Task: estimate the r2SCAN+rVV10 result for a-Ge₂₂Se₁₃S₆₅ (remark: a learned potential made the glass; this method failed its lab check; its conductivities tend to be low).
Answer: Allen-Feldman thermal conductivity at 300 K 0.156 W/m·K and thermal diffusivity coefficient at 300 K 0.121 mm²/s

Q: What does r2SCAN+rVV10 give for a-(B₂O₃)₀.₆₀₃(SiO₂)₀.₂₇₆(Al₂O₃)₀.₁₂₁ (remark: a learned potential made the glass; the cells have voids; this method failed its lab check; its conductivities tend to be low)?
A: The Allen-Feldman thermal conductivity at 300 K is 0.665 W/m·K and the thermal diffusivity coefficient at 300 K is 0.391 mm²/s.

Q: What does r2SCAN+rVV10 give for amorphous Si56Al35Zr9 oxynitride with 34% N (remark: a learned potential made the glass; this method failed its lab check; its conductivities tend to be low)?
A: The Allen-Feldman thermal conductivity at 300 K is 1.08 W/m·K and the thermal diffusivity coefficient at 300 K is 0.511 mm²/s.

Task: estimate the r2SCAN+rVV10 result for a-Ge₁₈P₇Te₇₅ (remark: a learned potential made the glass; this method failed its lab check; its conductivities tend to be low).
Answer: Allen-Feldman thermal conductivity at 300 K 0.127 W/m·K and thermal diffusivity coefficient at 300 K 0.109 mm²/s

Task: estimate the r2SCAN+rVV10 result for a-(ZnO)₀.₆₈₁(SnO₂)₀.₂₃₈(In₂O₃)₀.₀₈₁ (remark: a learned potential made the glass; this method failed its lab check; its conductivities tend to be low).
Answer: Allen-Feldman thermal conductivity at 300 K 0.808 W/m·K and thermal diffusivity coefficient at 300 K 0.308 mm²/s

Task: estimate the r2SCAN+rVV10 result for a-(SiO₂)₀.₆(ZnO)₀.₄ (remark: a learned potential made the glass; this method failed its lab check; its conductivities tend to be low).
Answer: Allen-Feldman thermal conductivity at 300 K 0.692 W/m·K and thermal diffusivity coefficient at 300 K 0.346 mm²/s

Q: What does r2SCAN+rVV10 give for a-(ZrO₂)₀.₉(TiO₂)₀.₁ (remark: a learned potential made the glass; this method failed its lab check; its conductivities tend to be low)?
A: The Allen-Feldman thermal conductivity at 300 K is 1.08 W/m·K and the thermal diffusivity coefficient at 300 K is 0.419 mm²/s.

Task: estimate the r2SCAN+rVV10 result for a-Si₀.₈₇Sr₀.₁₃O₀.₄₆₂N₀.₉₃₉ (remark: a learned potential made the glass; this method failed its lab check; its conductivities tend to be low).
Answer: Allen-Feldman thermal conductivity at 300 K 0.984 W/m·K and thermal diffusivity coefficient at 300 K 0.507 mm²/s